First-principles data

α-Ge
functional: r²SCAN
vL (polycrystal): 5.260 km s⁻¹
speed of sound (shear waves, polycrystal): 3.236 km s⁻¹
Debye temperature from elastic wave velocities: 374.7 K
expt.: longitudinal speed of sound = 5400 m/s, or 5.4 km/s (low frequency), transverse speed of sound = 3.26 km/s, Debye temperature = 360 K (diamond, mean value)

InGa3PAs2Sb (#6)
functional: MACE-MPA-0 (machine-learned potential)
vL (polycrystal): 4.163 km s⁻¹
speed of sound (shear waves, polycrystal): 2.264 km s⁻¹
Debye temperature from elastic wave velocities: 253.9 K